Calculated properties

At the r2SCAN level, an AcHO2(100) slab in No. 11 (4.3 Å slab) shows a conduction band minimum below the vacuum level of 1.2 eV.

At the r2SCAN level, the (010) surface of CsRb4F5 in C2/m (6.0 Å film) shows a conduction band minimum below the vacuum level of 0.5 eV.

According to PBEsol, a (010) surface slab of SrWO4 (≈12-Å-thick layer with the outermost O substituted by Se, indices in the ordered crystal's lattice basis) has a conduction band minimum below the vacuum level of 4.4 eV.

According to PBEsol, a (100) film of HgZnS2 (about 10 Å thick (on the ordered crystal's own axes), with Te for the outermost S) has a conduction band minimum below the vacuum level of 4.1 eV.

According to HSE06, an Ag2HgGeS2Te2(110) slab in No. 42 (9.0 Å slab) (remark: doubtful: the cells may differ in a second way, such as a distortion that only some of them made, so their differences needn't come from the stated change) has a conduction band minimum below the vacuum level of 3.8 eV.

At the HSE06+D3 level, a free-standing 2D crystal of InGa5TeSe5 in No. 8 (N = 2 layers) (remark: doubtful) shows a conduction band minimum below the vacuum level of 3.7 eV.

According to mBEEF, a FrCdP(100) slab in No. 129 (6.7 Å slab) has a conduction band minimum below the vacuum level of 2.7 eV.

At the LDA level, a SrMg2F6(11-20) slab in No. 162 (10.5 Å slab) shows a conduction band minimum below the vacuum level of 2.8 eV.